DFT results

formula, case, method, remark, transition level above valence band of In0.5Ga0.5As (0/-1) [eV]
interstitial H near the interface of Al2O3 on cation-terminated In0.5Ga0.5As(001), "0.4 Å into the amorphous Al2O3 from interface 1, the upper cation-terminated (001) face of In0.5Ga0.5As against Al2O3, bonded to 1 O at charge +1, bonded to 1 In at charge -1", TASK, "one site in one model; a metastable level in HSE06; includes a wider rearrangement of the stack; the H stays a proton, with its electrons on the stack's own atoms; not converged with the cell's size; a charge may be bound only by the small cell; the same calculation in HSE06 missed its lab check", 0.18